compound & symmetry & case & experiment & method & K0 [GPa] \\
\hline
cubic NbTa & Pm-3m, cubic & - & - & DFT (PBEsol) & 196 \\
TiTa2NbC4 & I-4m2 & - & - & DFT (PBEsol) & 321 \\
TaNi2 & I4/mmm & - & - & DFT (PBEsol) & 236 \\
Ta3V & Fm-3m & - & - & DFT (PBEsol) & 202 \\
2H-SnS2 & P-3m1, trigonal & under 0.5 GPa & SnS2 (P-3m1) at ambient pressure: bulk modulus 27.9 GPa & PBE+D3(BJ) & 41 \\
hexagonal CuIr & P-6m2, hexagonal & - & - & PET-OMat-S (machine-learned potential) & 222 \\
hcp Mg & P63/mmc & - & bulk modulus 34 GPa (polycrystal, 293 K) & MEAM (force field) & 37 \\
trigonal AlInScN3 & P3m1, trigonal & - & - & DFT (LDA) & 229 \\
tetragonal Ti4CN3 & P4/mmm, tetragonal & - & - & DFT (PBEsol) & 293 \\
cubic TaAgPtRu & F-43m, cubic & - & - & DFT (r2SCAN) & 239 \\
half-Heusler SnCoV & - & - & - & DFT (PBEsol) & 166 \\
cubic Ir2La & Fd-3m, cubic & - & - & PET-OMAD-S (machine-learned potential) & 174 \\